DFT results

## bare monoclinic ZrO2(-111), ordered monolayer of the thiol C6HF5S (R-SH → RS* + H*, R = pentafluorophenyl, H* on a surface anion), 2.25 molecules per nm², 1 per cell
BEEF-vdW on rev-vdW-DF2 geometries results
remark: not checked against measurements
reaction energy per molecule (from the uncoated surface and the gas, negative if favourable): -1.50 eV

## clean RuAl(110) surface, ordered monolayer of the thiol C6HF5S (R-SH → RS* + ½ H2, R = pentafluorophenyl), 3.19 molecules per nm², 2 per cell
r2SCAN+rVV10 on rev-vdW-DF2 geometries results
remark: not checked against measurements; r2SCAN+rVV10's magnetism here may be an artefact
reaction energy per molecule (from the uncoated surface and the gas, negative if favourable): -2.46 eV
work function of the uncoated surface: 4.82 eV

## clean NiAl(110) surface, ordered monolayer of the alkyne C14H26 (R-C≡CH → RCC* + ½ H2, R = dodecyl), 3.46 molecules per nm², 2 per cell
rev-vdW-DF2 results
remark: not checked against measurements
reaction energy per molecule (from the uncoated surface and the gas, negative if favourable): -2.08 eV
reaction energy per area (from the uncoated surface and the gas, negative if favourable): -7.2 eV/nm²
work function of the uncoated surface: 4.92 eV

## bare MgO(100), ordered monolayer of the phosphonic acid C6H7O3P (R-PO(OH)2 → RPO3H* + H*, R = phenyl, H* on a surface anion), 4.55 molecules per nm², 2 per cell
r2SCAN+rVV10 on rev-vdW-DF2 geometries results
remark: not checked against measurements; protons moved, so the layer isn't quite the equation's product; the molecules pull a cation off the surface, and may etch it
reaction energy per molecule (from the uncoated surface and the gas, negative if favourable): -3.20 eV